According to r2SCAN meta-GGA, tetragonal Mg2ZrRh4Sn (P4/mmm) has a minimum Mg–Rh interatomic distance of 2.73 Å, a minimum Rh–Sn interatomic distance of 2.73 Å and a minimum Zr–Rh interatomic distance of 2.75 Å.

According to r2SCAN+rVV10, rhombohedral KYGa2I6 (R3) has a minimum Y–I interatomic distance of 3.01 Å, a minimum Ga–I interatomic distance of 3.16 Å and a minimum K–I interatomic distance of 3.43 Å.

At the r2SCAN meta-GGA level, La6RhAg2C (P21/c) shows a minimum La–C interatomic distance of 2.64 Å, a minimum La–Rh interatomic distance of 2.87 Å and a minimum La–Ag interatomic distance of 3.17 Å.

At the r2SCAN meta-GGA level, orthorhombic Ag5MgS4 (Immm) shows a minimum Ag–S interatomic distance of 2.47 Å and a minimum Mg–S interatomic distance of 2.58 Å.

At the r2SCAN meta-GGA level, orthorhombic TiFeSi2 (Immm) shows a minimum Fe–Si interatomic distance of 2.28 Å and a minimum Ti–Si interatomic distance of 2.58 Å.

According to r2SCAN meta-GGA, tetragonal Rb4CuHg3F12 (I4/mmm) has a minimum Cu–F interatomic distance of 1.93 Å, a minimum Hg–F interatomic distance of 2.13 Å and a minimum Rb–F interatomic distance of 3.13 Å.

At the r2SCAN+rVV10 level, rhombohedral PdPtTe3 (R-3) shows a minimum Pt–Te interatomic distance of 2.69 Å and a minimum Pd–Te interatomic distance of 2.71 Å.

According to r2SCAN meta-GGA, orthorhombic Y2HfO5 (Pnma) has a minimum Hf–O interatomic distance of 1.94 Å and a minimum Y–O interatomic distance of 2.28 Å.

According to r2SCAN+rVV10, rhombohedral CsBS2 (R-3c) has a minimum B–S interatomic distance of 1.77 Å and a minimum Cs–S interatomic distance of 3.47 Å.

At the r2SCAN meta-GGA level, WRh4Ir2 (C2/m) shows a minimum Rh–Ir interatomic distance of 2.66 Å and a minimum W–Rh interatomic distance of 2.68 Å.

According to r2SCAN meta-GGA, monoclinic Fe3IrP8 (P2/m) has a minimum Fe–P interatomic distance of 2.19 Å, a nearest-neighbour P–P distance of 2.22 Å and a minimum Ir–P interatomic distance of 2.38 Å.

At the r2SCAN+rVV10 level, triclinic C10H7BrClNO (P-1) shows a minimum C–H interatomic distance of 1.08 Å, a minimum C–N interatomic distance of 1.31 Å, a nearest-neighbour C–C distance of 1.36 Å, a minimum C–O interatomic distance of 1.36 Å, a minimum C–Cl interatomic distance of 1.74 Å and a minimum C–Br interatomic distance of 2.02 Å.

According to r2SCAN meta-GGA, orthorhombic FePt6Cu5 (Immm) has a minimum Fe–Pt interatomic distance of 2.62 Å and a minimum Pt–Cu interatomic distance of 2.63 Å.

According to r2SCAN+rVV10, monoclinic Tl3NpSb2Se6 (C2/m) has a minimum Sb–Se interatomic distance of 2.88 Å, a minimum Np–Se interatomic distance of 2.93 Å and a minimum Tl–Se interatomic distance of 3.25 Å.

At the r2SCAN+U level, trigonal Rb3Cd2NiF9 (P-3m1) shows a minimum Ni–F interatomic distance of 2.02 Å, a minimum Cd–F interatomic distance of 2.20 Å and a minimum Rb–F interatomic distance of 3.03 Å.

According to r2SCAN+U, Li2MnSiO4 (Pc) has a minimum Si–O interatomic distance of 1.64 Å, a minimum Li–O interatomic distance of 1.92 Å and a minimum Mn–O interatomic distance of 2.04 Å.